Calculated properties

LDA on r²SCAN+rVV10 geometries gives a parallel-plate capacitor of wurtzite-type Al0.67Sc0.33N(0001) with both Mo(110) plates grounded (8 cation planes thick, ordered alloy with zigzag chains of the rarer cation, bcc Mo strained to fit the film, abrupt single-domain model, with Al in place of the metal of the electrode's first plane at its top interface, polarized away from the top interface) (remark: not checked against measurements; an electrode reconstructed) an E⊥ in the film (normal to the film plane, negative if opposing P) of 3.9 MV/cm.
RPBE on r²SCAN+rVV10 geometries gives a zero-bias MIM junction of FE HfO2(111) (Pca2_1) with Ru(0001) on both sides (6 cation planes thick, hcp Ru strained to fit the film, abrupt single-domain model, polarization counted from cubic fluorite, with 1/2 O added for each outermost cation at its top interface, polarized away from the top interface) (remark: not checked against measurements) an E⊥ in the film (normal to the film plane, negative if opposing P) of -2.1 MV/cm.
RPBE on r²SCAN+rVV10 geometries predicts that a shorted capacitor of polar (Pca21) Hf0.5Zr0.5O2 (001) between Mo(110) electrodes (8 cation planes thick, ordered alloy, bcc Mo strained to fit the film, abrupt single-domain model, polarization counted from cubic fluorite, with Ru in place of the metal of the electrode's first plane at its top interface, polarized toward the top interface) (remark: not checked against measurements; an electrode reconstructed) has an E⊥ in the film (normal to the film plane, negative if opposing P) of 4.8 MV/cm.
LDA on r²SCAN+rVV10 geometries predicts that a zero-bias MIM junction of FE Hf0.5Zr0.5O2(001) (Pca2_1) with W(110) on both sides (8 cation planes thick, ordered alloy, bcc W strained to fit the film, abrupt single-domain model, polarization counted from cubic fluorite, with 1/2 F added for each outermost cation at its top interface, polarized away from the top interface) (remark: not checked against measurements) has an E⊥ in the film (normal to the film plane, negative if opposing P) of 3.4 MV/cm.
RPBE on r²SCAN+rVV10 geometries gives a zero-bias MIM junction of FE Hf0.5Zr0.5O2(111) (Pca2_1) with Ru(0001) on both sides (6 cation planes thick, ordered alloy, hcp Ru strained to fit the film, single domain, polarization counted from cubic fluorite, with Ga in place of all the outermost cations and 1/2 O removed for each outermost cation at its top interface, polarized away from the top interface) (remark: not checked against measurements) an E⊥ in the film (normal to the film plane, negative if opposing P) of -1.2 MV/cm.
PBEsol on r²SCAN+rVV10 geometries gives a short-circuited TiN(111)/Hf0.5Zr0.5O2(001)/TiN(111) capacitor with a polar Pca2_1 film and Ti-terminated electrodes (8 cation planes thick, ordered alloy, rock-salt TiN strained to fit the film, abrupt single-domain model, polarization counted from cubic fluorite, with W in place of the metal of the electrode's first plane at its top interface, polarized away from the top interface) (remark: not checked against measurements; the film became distorted at an interface) an E⊥ in the film (normal to the film plane, negative if opposing P) of -4.7 MV/cm.
LDA on r²SCAN+rVV10 geometries gives an MFM capacitor at 0 V (ferroelectric: tetragonal P4mm PbTiO3 (001), both electrodes: Fe (001)) (17 cation planes thick, ending in PbO, bcc Fe strained to fit the film, abrupt single-domain model) (remark: not checked against measurements; carriers spilled into the film in r2SCAN+rVV10, so barriers and fields reflect a pinned band edge, not the interface) an E⊥ in the film (normal to the film plane, negative if opposing P) of -1.7 MV/cm.
LDA on r²SCAN+rVV10 geometries predicts that the short-circuited Pt/o-Hf0.5Zr0.5O2/Pt heterostructure (polar Pca2_1 phase, all layers (111)-oriented) (6 cation planes thick, ordered alloy, fcc Pt strained to fit the film, abrupt single-domain model, polarization counted from cubic fluorite, with Si in place of all the outermost cations at its top interface, polarized toward the top interface) (remark: not checked against measurements; an electrode reconstructed; rough, as the potential in the film isn't linear) has an E⊥ in the film (normal to the film plane, negative if opposing P) of -2.7 MV/cm.
LDA on r²SCAN+rVV10 geometries gives a short-circuited TaN(111)/Hf0.5Zr0.5O2(001)/TaN(111) capacitor with a polar Pca2_1 film and Ta-terminated electrodes (8 cation planes thick, ordered alloy, rock-salt TaN strained to fit the film, abrupt single-domain model, polarization counted from cubic fluorite, with 1/2 O added and 1/2 H added for each outermost cation at its top interface, polarized toward the top interface) (remark: not checked against measurements; an electrode reconstructed) an E⊥ in the film (normal to the film plane, negative if opposing P) of 1.7 MV/cm.
LDA on r²SCAN+rVV10 geometries gives a zero-bias MIM junction of FE HfO2(001) (Pca2_1) with Mo(110) on both sides (8 cation planes thick, bcc Mo strained to fit the film, abrupt single-domain model, polarization counted from cubic fluorite, with 1/2 O added for each outermost cation at its top interface, polarized away from the top interface) (remark: not checked against measurements) an E⊥ in the film (normal to the film plane, negative if opposing P) of 3.4 MV/cm.
LDA on r²SCAN+rVV10 geometries predicts that a shorted capacitor of polar (Pca21) Hf0.5Zr0.5O2 (001) on Ti-ended TiN(111) and under Ta-ended TaN(111) (8 cation planes thick, ordered alloy, rock-salt TiN and rock-salt TaN strained to fit the film, abrupt single-domain model, polarization counted from cubic fluorite, polarized toward the top interface) (remark: not checked against measurements) has an E⊥ in the film (normal to the film plane, negative if opposing P) of 4.1 MV/cm.
r²SCAN+rVV10 gives a shorted capacitor of tetragonal (P4mm) BaTiO3 (001) between Al(001) electrodes (17 cation planes thick, ending in BaO, fcc Al strained to fit the film, started as one domain, polarity named as it started) (remark: not checked against measurements; the film split into two opposed domains, so its polarization and field are only means; an electrode reconstructed; sensitive to spin; carriers spilled into the film in r2SCAN+rVV10, so barriers and fields reflect a pinned band edge, not the interface; rough, as the potential in the film isn't linear) an E⊥ in the film (normal to the film plane, negative if opposing P) of 0.0 MV/cm.